DFT results

When a (100) thin film of Ti2ZnAl3 (slab thickness of about 8 Å, indexed in the ordered cell, Al atoms nearest the surface replaced with In) is calculated with DFT (PBEsol), the mean distance to the nearest neighbour is 2.734 Å, the height between the outermost atoms is 6.671 Å and the distance from a replaced site to the nearest atom of the rest of the film is 2.829 Å.
We ran r2SCAN meta-GGA on the (110) surface of MgRh2Al (space group P4/mmm) (10.6 Å film) and found that its mean distance to the nearest neighbour is 2.561 Å, its distance between the film's outermost nuclei is 8.799 Å and its shortest distance between two atoms is 2.510 Å.